Simulation summary

formula, symmetry, theory, result, observed
RaSe2, "C2/c, #15", r2SCAN + SOC, Eg (r2SCAN+SOC) 1.10 eV, -
hafnium(IV) fluoride, "I41/amd, #141", r²SCAN, ΔHf -4.03 eV atom⁻¹, "HfF4 (monoclinic, C2/c): formation enthalpy = -461.4 kcal/mol, or -4.002 eV/atom (298 K)"